an O vacancy near the interface of amorphous SiO2 on amorphous InGaZnO4 (model 2), 6.6 Å into the amorphous InGaZnO4 from interface 1 by HISS (remark: one site in one model; one charge is only metastable; the glass itself may hold the carrier; the defect moves or rebonds away from this site; a lower structure may be missing; the same calculation in HSE06 missed its lab check) → transition level above valence band of amorphous InGaZnO4 (+2/0) 4.48 eV
an O vacancy near the interface of amorphous Al2O3 on amorphous InGaZnO4, 0.4 Å into the amorphous Al2O3 from interface 2 by DFT-HSE06 (remark: one site in one model; one charge is only metastable; the defect moves or rebonds away from this site; includes a wider rearrangement of the stack; an unsure charge correction; a lower structure may be missing; this method missed its lab check) → transition level above valence band of amorphous InGaZnO4 (+2/0) 3.73 eV
C replacing O, plus added H, near the interface of an amorphous HfO2 layer on amorphous InGaZnO4, d_int = 3.1 Å (in a-InGaZnO4, from interface #1) by DFT-HSE06 (remark: one site in one model; one charge is only metastable; the glass itself may hold the carrier; its depth differs with its charge; this method missed its lab check) → transition level above valence band of amorphous InGaZnO4 (+1/0) 3.59 eV